Crystal & Space group & System & Method & Remark & Result \\
\hline
orthorhombic GdMnGe$_{2}$O$_{7}$ & Cmme, orthorhombic & fluorine substituting for oxygen (next to 2 Ge), 1 in 28 & DFT-r2SCAN & - & net spin moment of the cell 45 μB; largest spin moment on one atom 6.931 μB \\
Y2STeSe & Cm & - & GW (G0W0@r2SCAN) & - & calculated band gap 2.6 eV \\
InAs & P42/mnm & neutral In interstitial, 32-atom cell, In-rich & DFT-HSE06 & doubtful: it includes the strain energy of another functional's geometry & formation energy 2.0 eV \\
W$_{4}$MoS$_{6}$Te$_{4}$ & - & bromine substituting for sulfur (site 2 of 6) in a sheet, 1 in 18 & DFT (LDA) & doubtful & net spin moment of the cell 0.000 μB; largest spin moment on one atom 0.001 μB \\